Calculated properties

Co5Ni2Rh2 (P-1) was studied in r2SCAN with spin–orbit coupling, where its Ni orbital moment for magnetization along [−0.28 1 −0.67] equals 0.049 μB, its Rh orbital moment for magnetization along [−0.28 1 −0.67] equals 0.055 μB, its Ni orbital moment for magnetization along [1 0.07 −0.24] equals 0.045 μB and its Rh orbital moment for magnetization along [1 0.07 −0.24] equals 0.055 μB.